Calculated properties

With GGA-PBEsol, we obtain for PdTl2F6 (P-3m1) a calculated Eg of 1.70 eV. With GGA-PBEsol, we obtain for the Sr_i[0] defect in rocksalt SrS (Fm-3m, No. 225) (supercell size: 32 atoms, chemical potential limit: S-rich) a ΔEf of 8.41 eV. Calculations on Fe5Ni6Cu(010) surface (Cmmm, No. 65) (t_film = 10.5 Å) with r²SCAN yield a surface energy γ of 2.51 J/m². Calculations on BaSb2Ga2O7 (R32) with r²SCAN yield a CBM effective mass of 0.94 m0.